DFT results

| compound | system | theory | remark | result |
|---|---|---|---|---|
| otherwise hydrogen-covered silicon (111) face | band of the Si-Si stretch of SiH3 bonded to Si (mixed with the motion of the slab's own bonds; one mode per cell) at the reacting site after the step SiH4(g) → SiH3* + H* (at two neighbouring top atoms (bare Si and bare Si)), slab model with a cell area of 1.2 nm² | r2SCAN+rVV10 | the product may have lower forms | harmonic vibrational wavenumber ν̃ 458 cm^-1; harmonic band position after H → D exchange 447 cm^-1 |
| hydroxylated (101) face of α-cristobalite SiO2 with 4.9 OH nm⁻² present as single silanols | band of the Si-H stretch of SiH3 bonded to O (3 modes per cell) at the reacting site after the step O-H* + SiH3(NiPr2) → O-SiH3* + HNiPr2, slab model with a cell area of 1.6 nm² | r2SCAN+rVV10 | such values missed their lab check in r2SCAN+rVV10; the product may have lower forms | mean harmonic wavenumber weighted by IR intensity 2225 cm^-1; anharmonicity-corrected wavenumber (Morse model) 2148 cm^-1; harmonic band position after H → D exchange 1600 cm^-1 |